{"formula": "α'-Sr2SiO4", "sg": "Pnma", "xc": "PET-MAD corrected by r2SCAN, by classical dynamics", "remark": "an upper limit", "log10 O self-diffusivity (or upper limit) in MD simulations with a DFT-corrected force field at T = 1200 K and 2% O-site vacancy concentration [cm²/s]": -8.35, "log O-ion conductivity (or upper bound) at 1200 K with 2% O vacancies [log₁₀ of S/cm]": -2.98}
{"formula": "Mg2V2O7", "sg": "C2/m", "case": "element: O, temperature: 1200, vacancies: 2", "xc": "PET-MAD corrected by r2SCAN+U, by classical dynamics", "remark": "an upper limit", "log10 O self-diffusivity (or upper limit) in MD simulations with a DFT-corrected force field at T = 1200 K and 2% O-site vacancy concentration [cm²/s]": -8.49, "log O-ion conductivity (or upper bound) at 1200 K with 2% O vacancies [log₁₀ of S/cm]": -3.01}
{"formula": "beta-magnesium molybdate", "case": "element: O, temperature: 1200, vacancies: 2", "xc": "PET-MAD corrected by r2SCAN+U, by classical dynamics", "log10 O self-diffusivity (or upper limit) in MD simulations with a DFT-corrected force field at T = 1200 K and 2% O-site vacancy concentration [cm²/s]": -7.83, "log O-ion conductivity (or upper bound) at 1200 K with 2% O vacancies [log₁₀ of S/cm]": -2.56, "Arrhenius activation energy of oxygen diffusivity with 2% of oxygen sites unoccupied from MD simulations using a DFT-corrected machine-learning potential [eV]": 0.78}
{"formula": "BaFeO₂", "sg": "P4₂/mmc", "case": "element: O, temperature: 1200, vacancies: 2", "xc": "PET-OMat corrected by r2SCAN+U, by classical dynamics", "log10 O self-diffusivity (or upper limit) in MD simulations with a DFT-corrected force field at T = 1200 K and 2% O-site vacancy concentration [cm²/s]": -5.68, "log O-ion conductivity (or upper bound) at 1200 K with 2% O vacancies [log₁₀ of S/cm]": -0.20, "Arrhenius activation energy of oxygen diffusivity with 2% of oxygen sites unoccupied from MD simulations using a DFT-corrected machine-learning potential [eV]": 0.85}
{"formula": "strontium oxyorthosilicate (Sr₃SiO₅)", "sg": "P6₃mc", "case": "element: O, temperature: 1200, vacancies: 2", "xc": "PET-MAD corrected by r2SCAN, by classical dynamics", "remark": "an upper limit", "log10 O self-diffusivity (or upper limit) in MD simulations with a DFT-corrected force field at T = 1200 K and 2% O-site vacancy concentration [cm²/s]": -8.37, "log O-ion conductivity (or upper bound) at 1200 K with 2% O vacancies [log₁₀ of S/cm]": -3.04}
{"formula": "dibarium ferrite (Ba₂Fe₂O₅)", "sg": "Imma", "case": "element: O, temperature: 1200, vacancies: 2", "xc": "PET-OMat corrected by r2SCAN+U, by classical dynamics", "log10 O self-diffusivity (or upper limit) in MD simulations with a DFT-corrected force field at T = 1200 K and 2% O-site vacancy concentration [cm²/s]": -5.60, "log O-ion conductivity (or upper bound) at 1200 K with 2% O vacancies [log₁₀ of S/cm]": 0.00, "Arrhenius activation energy of oxygen diffusivity with 2% of oxygen sites unoccupied from MD simulations using a DFT-corrected machine-learning potential [eV]": 0.46}
{"formula": "Bi₂ILaO₄", "sg": "P4/mmm", "case": "element: O, temperature: 1200, vacancies: 2", "xc": "PET-MAD corrected by r2SCAN, by classical dynamics", "log10 O self-diffusivity (or upper limit) in MD simulations with a DFT-corrected force field at T = 1200 K and 2% O-site vacancy concentration [cm²/s]": -5.58, "log O-ion conductivity (or upper bound) at 1200 K with 2% O vacancies [log₁₀ of S/cm]": 0.12, "Arrhenius activation energy of oxygen diffusivity with 2% of oxygen sites unoccupied from MD simulations using a DFT-corrected machine-learning potential [eV]": 0.32}
{"formula": "rhombohedral LaGaO3", "sg": "R-3c", "case": "element: O, temperature: 1200, vacancies: 2", "xc": "PET-MAD corrected by r2SCAN+U, by classical dynamics", "log10 O self-diffusivity (or upper limit) in MD simulations with a DFT-corrected force field at T = 1200 K and 2% O-site vacancy concentration [cm²/s]": -6.12, "log O-ion conductivity (or upper bound) at 1200 K with 2% O vacancies [log₁₀ of S/cm]": -0.55, "Arrhenius activation energy of oxygen diffusivity with 2% of oxygen sites unoccupied from MD simulations using a DFT-corrected machine-learning potential [eV]": 0.43}
{"formula": "Ba₁₁Bi₈O₃₆PbW₄", "sg": "P1", "case": "element: O, temperature: 1200, vacancies: 2", "xc": "PET-MAD corrected by r2SCAN, by classical dynamics", "log10 O self-diffusivity (or upper limit) in MD simulations with a DFT-corrected force field at T = 1200 K and 2% O-site vacancy concentration [cm²/s]": -7.14, "log O-ion conductivity (or upper bound) at 1200 K with 2% O vacancies [log₁₀ of S/cm]": -1.76}
{"formula": "hexagonal GaO₃Y", "sg": "P6₃cm", "case": "element: O, temperature: 1200, vacancies: 2", "xc": "PET-MAD corrected by r2SCAN, by classical dynamics", "log10 O self-diffusivity (or upper limit) in MD simulations with a DFT-corrected force field at T = 1200 K and 2% O-site vacancy concentration [cm²/s]": -7.81, "log O-ion conductivity (or upper bound) at 1200 K with 2% O vacancies [log₁₀ of S/cm]": -2.26, "Arrhenius activation energy of oxygen diffusivity with 2% of oxygen sites unoccupied from MD simulations using a DFT-corrected machine-learning potential [eV]": 1.34}
{"formula": "BiLaO₃", "sg": "C2/m", "case": "element: O, temperature: 1200, vacancies: 2", "xc": "PET-MAD corrected by r2SCAN+U, by classical dynamics", "log10 O self-diffusivity (or upper limit) in MD simulations with a DFT-corrected force field at T = 1200 K and 2% O-site vacancy concentration [cm²/s]": -5.71, "log O-ion conductivity (or upper bound) at 1200 K with 2% O vacancies [log₁₀ of S/cm]": -0.12, "Arrhenius activation energy of oxygen diffusivity with 2% of oxygen sites unoccupied from MD simulations using a DFT-corrected machine-learning potential [eV]": 0.73}